Simulation summary

InAuMg (F-43m, no. 216) by r2SCAN => mean Bader charge on magnesium atoms 1.57 e, mean Bader charge on gold atoms -1.85 e, mean Bader charge on indium atoms 0.28 e
C20H24Br2N8O6S2 (P-1) by r²SCAN+rVV10 => mean Bader charge on carbon atoms 0.19 e, mean Bader charge on hydrogen atoms 0.29 e, mean Bader charge on oxygen atoms -1.41 e, mean Bader charge on nitrogen atoms -1.12 e, mean Bader charge on sulfur atoms 3.40 e, mean Bader charge on bromine atoms -0.09 e